DFT results

amorphous InGaZnO4, O atom (neighbours Ga at 1.85 Å (which has 3 O), In at 2.07 Å (6 O), In at 2.08 Å (5 O); 2.69 Å from the defect) at an O vacancy holding one H (charge +1; as H on metal; the missing O was bonded to 2 Ga and 1 Zn; nearest metals Ga at 1.8 Å, Zn at 2.0 Å, Ga at 2.8 Å, In at 2.9 Å and In at 3.4 Å) by r²SCAN ΔSCF (remark: not checked against measurements; a learned potential made the glass; includes a lasting rearrangement of the glass; without the cell's charged background, about 0.2 eV higher per unit of positive charge) -> EB(O 1s) − ⟨EB(O 1s, defect-free film)⟩ 0.18 eV
amorphous SiO2 with 4.1 OH/nm², reaction O-H* + HfCl4 → O-HfCl3* + HCl at a full inhibitor layer of butylphosphonic acid (bound by BuPO3H2 + OH* → PC4H10O3* + H2O; 3.4 per nm²), 1.45 nm² supercell by optB88-vdW//r²SCAN+rVV10 (remark: not checked against measurements; one patch of a glass that a learned potential made; the separated products may be too high; the slab has a lower form) -> reaction energy including product desorption, relative to the separated reactants -0.12 eV